Simulation summary

HSEsol+SOC run on PtAgCu (P3m1) finished: electronic density of states near the Fermi level (within about 0.2 eV) = 0.278 states/eV per atom, average Fermi velocity = 10.30 10⁵ m/s
MVS run on Ti3InC (Cmmm) finished: electronic density of states near the Fermi level (within about 0.2 eV) = 0.531 states/eV per atom
DFT-PBEsol run on Ge3Si2C (I-4m2) finished: electronic density of states near the Fermi level (within about 0.2 eV) = 0.055 states/eV per atom, shear modulus (VRH average) = 64.18 GPa, Young's modulus (Voigt–Reuss–Hill average) = 158.1 GPa, C11 = 183.2 GPa, C12 = 44.22 GPa, C13 = 64.21 GPa
HSE12 run on Pd2Au (I4/mmm) finished: electronic density of states near the Fermi level (within about 0.2 eV) = 0.458 states/eV per atom, average Fermi velocity = 7.181 10⁵ m/s
TM run on Zr2Ga (I4/mcm) finished: electronic density of states near the Fermi level (within about 0.2 eV) = 0.993 states/eV per atom
DFT-HSE06 run on TiZrGe2Si2 (F222) finished: electronic density of states near the Fermi level (within about 0.2 eV) = 0.298 states/eV per atom
PBEsol+SOC run on TaNbMn (Imma) finished: electronic density of states near the Fermi level (within about 0.2 eV) = 0.940 states/eV per atom, largest atomic spin magnetic moment = 0.810 μ_B, magnitude of the largest atomic orbital magnetic moment = 0.026 μ_B
DFT-r2SCAN run on Ta7Mo (Cmmm), -1.6% biaxial strain in the (010) plane finished: electronic density of states near the Fermi level (within about 0.2 eV) = 1.136 states/eV per atom, energy difference ΔE with respect to the unstrained lattice = 8.221 meV per atom, average in-plane stress (tensile positive) = -4.694 GPa